| crystal | method | remark | atomic adsorption energy at the ascending step edge, relative to the free atom (negative if bound) [eV] |
|---|---|---|---|
| isolated Sb adatom on Ru(0001) at an A step (square microfacet) | RPBE | not checked against measurements | -4.783 |
| single tungsten adatom at the B-type step edge, with its triangular microfacet, on osmium (0001) | DFT (PBEsol) | the same calculation in r2SCAN+rVV10 missed its lab check on metal adatoms | -8.394 |
| single bismuth adatom at the B-type step edge, with its triangular microfacet, on iridium (111) | r2SCAN+rVV10 | this method missed its lab check on metal adatoms; the program warned about an electronic state | -5.033 |
| a single Sn adatom at a B step (with a triangular microfacet) of Ag(111) | RPBE | the same calculation in r2SCAN+rVV10 missed its lab check on metal adatoms; the adatom is metastable, as it's lower once it enters or rearranges the surface | -2.976 |
| a single W adatom at an A step (with a square microfacet) of Hf(0001) | r2SCAN+rVV10 | this method missed its lab check on metal adatoms; the adatom is metastable, as it's lower once it enters or rearranges the surface; the program warned about an electronic state; the slab's magnetism may be an artefact | -6.693 |
| a single Ti adatom at a close-packed step of Ta(110) | r2SCAN+rVV10 | this method missed its lab check on metal adatoms; functionals disagree on its spin; the slab's magnetism may be an artefact | -5.341 |
| a single Sb adatom at a close-packed step of Al(100) | DFT (PBEsol) | not checked against measurements | -3.902 |
| single antimony adatom at the B-type step edge, with its triangular microfacet, on gold (111) | r2SCAN+rVV10 | not checked against measurements | -3.718 |
| single Ir adatom at a close-packed step on vicinal Pt(100) | r2SCAN+rVV10 | this method missed its lab check on metal adatoms; the adatom is metastable, as it's lower once it enters or rearranges the surface; the program warned about an electronic state; functionals disagree on its spin | -6.286 |
| isolated Cu adatom on Re(0001) at an A step (square microfacet) | r2SCAN+rVV10 | this method missed its lab check on metal adatoms | -4.486 |
| single magnesium adatom at the B-type step edge, with its triangular microfacet, on zinc (0001) | RPBE | the same calculation in r2SCAN+rVV10 missed its lab check on metal adatoms | -1.071 |
| single Ti adatom at a close-packed step on vicinal Ni(100) | RPBE | the same calculation in r2SCAN+rVV10 missed its lab check on metal adatoms | -5.713 |